Calculated properties

compound, symmetry, case, method, largest local d moment surviving at long times in the paramagnet [μ_B], highest instantaneous on-site magnetic moment of the d electrons [μ_B]
VAlO4, P2/c, "neutral lithium in an interstitial position, 24-atom supercell", PBEsol+DMFT, 0.974, 1.598